First-principles data

rev-vdW-DF2 gives CHC(ads) → CH(ads) + C(ads) on Ru(0001) (remark: not checked against measurements) a reaction energy (each species adsorbed separately) of -0.30 eV.